Simulation summary

## Sc5NCl8 [C2/m]
HSE06 results
calculated maximum gap around the Fermi energy: 3.604 eV
calculated electronic gap between occupied and empty levels: 0.000 eV

## CuAu-ordered copper indium sulfide [#115], Bi incorporated on the Cu sublattice (Bi_Cu), 1/8 substitution
r²SCAN results
substitutional energy: 2.45 eV